compound	case	theory	remark	E<sub>em</sub>^vert (e⁻ capture, initial q = +4) [eV]	vertical optical ionization energy, electron to the conduction band, initial charge state +3 [eV]
monoclinic HfO<sub>2</sub>	Ti<sub>i</sub> defect, net spin 0 μB at charge +4 and 1 μB at charge +3	HISS	such values missed their lab check	2.70	5.69